DFT results

* ScGeSbSe₄ (space group #160), neutral missing selenium atom (next to 3 Ge), simulation box of 28 atoms: r2SCAN density of electronic states g(E) within roughly 0.4 eV on either side of the Fermi level 0.353 states/eV per atom